PBE predicts that orthorhombic TiZrHfN₃ in Imm2 (remark: doubtful: it includes the strain energy of another functional's geometry) has a ΔHf of -1.75 eV atom⁻¹.
MACE-MPA-0+D3(BJ) (machine-learned potential) gives trigonal TiZr₂Pb₃O₉ in P3m1 a ΔHf of -2.59 eV atom⁻¹.
PBE predicts that cubic NiFe₃O₄ in Pm3̄m has a ΔHf of -0.79 eV atom⁻¹.
LDA gives orthorhombic PtZrGe₂ in Pmma a ΔHf of -0.64 eV atom⁻¹.
PBEsol predicts that rhombohedral Sn₂Au₇Cs₄ in R3̄m has a ΔHf of -0.33 eV atom⁻¹.
PBEsol predicts that orthorhombic AlCuTa₂ in Pmmm has a ΔHf of -0.07 eV atom⁻¹.
PBE predicts that WGeSi in I4mm (remark: doubtful: it includes the strain energy of another functional's geometry) has a ΔHf of -0.10 eV atom⁻¹.
PBEsol predicts that Ni2BiAsP2 in P21 has a ΔHf of -0.23 eV atom⁻¹.
PET-OMat-S+D3(BJ) (machine-learned potential) predicts that monoclinic Al₄Ga₂InScP₈ in Pm has a ΔHf of -0.50 eV atom⁻¹.
PBE predicts that trigonal GaSc₂N₃ in P3̄m1 has a ΔHf of -1.25 eV atom⁻¹.
PBEsol predicts that Al5GaN6 in P31m has a ΔHf of -1.35 eV atom⁻¹.
PBEsol predicts that rhombohedral HgTaS₂ in R3̄m has a ΔHf of -0.80 eV atom⁻¹.
PET-OMat-S (machine-learned potential) predicts that La2Zn6Pb3Si in P-6m2 has a ΔHf of -0.04 eV atom⁻¹.
LDA gives orthorhombic NiCoFe in Imm2 a ΔHf of 0.03 eV atom⁻¹.
Experiment gives MgSiO3 (enstatite (orthorhombic), Pbca) a formation enthalpy of -1546.8 kJ/mol (298.15 K). PBE gives MgSiO3 in C2/m a ΔHf of -2.78 eV atom⁻¹.
PBEsol gives tetragonal Sc₂SrBa₂S₆ in I4mm a ΔHf of -2.02 eV atom⁻¹.